Computed values

Compound	Symmetry	Method	Remark	Net magnetic moment [μB/atom]	experiment
Ca3UN4	I4/mmm	DFT-HSE06	-	0.00	-
Na3AgO2	Ibam	DFT-r2SCAN	-	0.00	-
V3Rh2	I4/mmm	DFT-r2SCAN	-	0.00	-
InGeTe	R-3m	DFT-HSE06	-	0.00	-
Ca4MnTiO8	P-1	r2SCAN+U	-	0.00	-
Rh7Ir2	P-31m	vdW-DF-cx	-	0.00	-
CrCo3	P-6m2	DFT-r2SCAN	-	1.05	-
Mg2Al2S5	P-3m1	DFT-HSE06	-	0.00	-
PrPd2Au4	I4/mmm	DFT-r2SCAN	4f moments left out	0.00	-
InPF6	R-3	r2SCAN+rVV10	-	0.00	-
Ti3Te2	I4/mmm	r2SCAN+rVV10	-	0.00	-
HgSn(BO3)2	R-3	r2SCANh	-	0.00	-
Y2Co17	R-3m	DFT-r2SCAN	-	1.51	saturation moment per atom = 1.42 μB (Th2Zn17 type)
LaNbSi3	P63/mmc	DFT-PBEsol	-	0.00	-
Cs3TaO4	Pnma	DFT-HSE06	-	0.00	-
BaV13O18	P-1	r2SCAN+U	-	0.00	-
AuPb4	Ccce	DFT-r2SCAN	-	0.00	-
AlTi2V2N3	P63/mmc	DFT-r2SCAN	-	0.00	-
Mg4ZnS5	R3m	DFT-r2SCAN	-	0.00	-
Sc3CuGe3	C2/m	DFT-r2SCAN	-	0.00	-
K2Sn2O3	I213	r2SCAN+rVV10	-	0.00	-
Sr3Sc2Ge3O12	Ia-3d	DFT-r2SCAN	-	0.00	-
Ca2Cu12Zn5	R-3m	DFT-r2SCAN	-	0.00	-
In3AsSe6	P-1	r2SCAN+rVV10	-	0.00	-
K3NdSb2O6	P-3m1	DFT-r2SCAN	4f moments left out	0.00	-
B20 RhSi	P213	DFT-PBEsol	-	0.00	-
CaAg2Ge2	I4/mmm	DFT-PBEsol	-	0.00	-
U2IrC2	I4/mmm	DFT-r2SCAN	-	0.53	-
Fe4Pt	I4/m	DFT-r2SCAN	-	2.38	-
Tb3As2S	Immm	r2SCAN+rVV10	4f moments left out	0.00	-
SiTeS	P21/c	r2SCANh	-	0.00	-
ScTaRu2	Fm-3m	DFT-r2SCAN	-	0.00	-